Calculated properties

We ran r2SCAN+D3(BJ) on HfZrTiTe6 [Cm] (+1% uniaxial strain along [010]) and found that its calculated band gap is 0.00 eV.
We ran HSE03 on NpBr3 [P63/m] and found that its calculated band gap is 2.97 eV.
We ran DFT-PBEsol on WRhNi2 [P4/mmm] and found that its θD^el is 376.1 K.
When Cr1 Pt1 [P4/mmm] (-1% uniaxial deformation along [001]) is calculated with DFT-PBEsol, the a-axis length is 2.663 Å, the unit-cell parameter c is 3.780 Å, the ρ_calc is 15.31 g cm⁻³, the mean nearest-neighbour (NN) spacing is 2.663 Å, the shortest Pt–X distance (X in the first shell) is 2.663 Å and the distance from platinum to the furthest atom in its first coordination sphere is 2.668 Å.